* Zr2CoNi (P21/m), at 4 GPa: r2SCAN-L density of states within about 0.2 eV of the Fermi level 0.825 states/eV per atom
* FeMnB2 (No. 38), ε_biax = +1.5% in the (001) plane: r2SCAN density of states within about 0.2 eV of the Fermi level 0.340 states/eV per atom, mean Fermi velocity 4.349 10⁵ m/s, spin polarisation near the Fermi level -16.44 %, largest spin moment on one atom 2.621 μB, energy relative to the unstrained cell 6.030 meV/atom, mean in-plane stress, positive in tension 7.714 GPa
* Pb2Al2KCs (No. 99): HSE06 (remark: doubtful) density of states within about 0.2 eV of the Fermi level 0.110 states/eV per atom
* SnMgCa (No. 186): LDA density of states within about 0.2 eV of the Fermi level 0.148 states/eV per atom
* beta-Sn (I41/amd), +1% uniaxial strain along [001]: r2SCAN density of states within about 0.2 eV of the Fermi level 0.444 states/eV per atom, mean Fermi velocity 13.06 10⁵ m/s, energy relative to the unstrained cell 0.325 meV/atom, uniaxial stress, positive in tension 0.678 GPa
* Sn2SiGe2 (No. 160): HISS density of states within about 0.2 eV of the Fermi level 0.028 states/eV per atom
* Ag3Pd (No. 139): LDA (VWN) density of states within about 0.2 eV of the Fermi level 0.290 states/eV per atom
* EuNi3 (R-3m): PBEsol+U density of states within about 0.2 eV of the Fermi level 1.047 states/eV per atom, mean Fermi velocity 2.490 10⁵ m/s, spin polarisation near the Fermi level 15.99 %, largest spin moment on one atom 6.744 μB
* Sc4As3Se (Cmmm): LAK density of states within about 0.2 eV of the Fermi level 0.239 states/eV per atom
* Al2Zn2La (No. 139): LDA density of states within about 0.2 eV of the Fermi level 0.307 states/eV per atom
* Cd2YSnN (P4/mmm): optB88-vdW density of states within about 0.2 eV of the Fermi level 0.251 states/eV per atom
* CuCaF6 (No. 148), ε_biax = -1.6% in the (0001) plane: HSE06 (remark: doubtful: the average over energy may be far from the value at the Fermi level itself, and can even change the other way) density of states within about 0.2 eV of the Fermi level 0.588 states/eV per atom
* In4Sr (No. 139): rev-vdW-DF2 density of states within about 0.2 eV of the Fermi level 0.249 states/eV per atom
* CuZnCa (No. 129): AM05 density of states within about 0.2 eV of the Fermi level 0.485 states/eV per atom
* Al3Pt (No. 59): OFR2 density of states within about 0.2 eV of the Fermi level 0.409 states/eV per atom
* Zr2WN (P63/mmc): r2SCAN+D3(BJ)-ATM density of states within about 0.2 eV of the Fermi level 0.696 states/eV per atom
* LaCo2Al2B (P4/mmm): optB88-vdW density of states within about 0.2 eV of the Fermi level 0.629 states/eV per atom, spin polarisation near the Fermi level 9.10 %, largest spin moment on one atom 0.510 μB
* PtSnTe4 (No. 10): PBEsol density of states within about 0.2 eV of the Fermi level 0.374 states/eV per atom, shear modulus (Hill average) 21.19 GPa, Young's modulus (Hill average) 56.79 GPa, Poisson's ratio (Hill average) 0.340, longitudinal speed of sound in a polycrystal 3.239 km/s, transverse speed of sound in a polycrystal 1.594 km/s
* 1T-VSe2, shear strain of +4.5% between the [1-100] and [11-20] directions: BEEF-vdW density of states within about 0.2 eV of the Fermi level 0.523 states/eV per atom, mean Fermi velocity 2.621 10⁵ m/s, spin polarisation near the Fermi level 13.77 %, largest spin moment on one atom 0.923 μB, energy relative to the unstrained cell 5.417 meV/atom, shear stress 1.770 GPa
* ZnRh2Mo (No. 139): LDA density of states within about 0.2 eV of the Fermi level 0.718 states/eV per atom, mean Fermi velocity 3.162 10⁵ m/s
* Sn2Ge4SiC (No. 42): PBEsol density of states within about 0.2 eV of the Fermi level 0.051 states/eV per atom
* Sc3N2 (No. 166): r2SCAN density of states within about 0.2 eV of the Fermi level 0.570 states/eV per atom, Drude plasma energy (mean over directions) 2.899 eV, Drude plasma energy (in the basal plane) 3.371 eV, Drude plasma energy (along c) 1.575 eV, resistivity times mean free path, ρλ (mean over directions) 17.56 10⁻¹⁶ Ω m², resistivity times mean free path, ρλ (in the basal plane) 12.84 10⁻¹⁶ Ω m²
* Ag3Pd2La (No. 191): r2SCAN+rVV10 density of states within about 0.2 eV of the Fermi level 0.292 states/eV per atom
* HfScY (No. 107): rVV10 density of states within about 0.2 eV of the Fermi level 1.526 states/eV per atom, mean Fermi velocity 2.273 10⁵ m/s